Calculated properties

| crystal | case | functional | remark | bond dissociation energy (BDE) at 0 K [eV] |
|---|---|---|---|---|
| AlBr3(pyridine) → AlBr2(pyridine) + Br• (gas phase) | py: pyridine | CCSD(T)//ωB97X-D3(BJ) | not checked against measurements | 4.58 |
| the gas-phase dissociation SeH(NHtBu) → SeH + NHtBu | - | ωB97M-V//ωB97X-D3(BJ) | not checked against measurements | 2.21 |
| the gas-phase dissociation Co(CO)2(NO)(NCMe) → Co(CO)2(NCMe) + NO | NCMe: acetonitrile | PBE0-D3(BJ)//ωB97X-D3(BJ) | not checked against measurements | 1.63 |
| gas-phase dissociation Cr(CO)4(NMe3) → Cr(CO)4 + NMe3 | - | PBE0-D3(BJ)//ωB97X-D3(BJ) | not checked against measurements | 1.50 |
| the gas-phase dissociation MnCp(CO)2(N2) → MnCp(CO)2 + N2 | - | r2SCAN-D4//ωB97X-D3(BJ) | not checked against measurements; the double hybrid and the other functionals disagree; a ground state's spin is unsure | 1.27 |
| gas-phase dissociation AlCl2(iPr-amd) → AlCl2 + iPr-amd | iPr-amd: N,N'-diisopropylacetamidinato | B2GP-PLYP-D3(BJ)//ωB97X-D3(BJ) | not checked against measurements | 5.58 |
| gas-phase dissociation La(OH)(OiPr)2 → La(OiPr)2 + OH | - | B2GP-PLYP-D3(BJ)//ωB97X-D3(BJ) | not checked against measurements | 5.06 |
| gas-phase dissociation MoO2(OiPr) → MoO2 + OiPr | - | CCSD(T)//ωB97X-D3(BJ) | not checked against measurements; some of this molecule's thresholds have a large triples correction | 4.71 |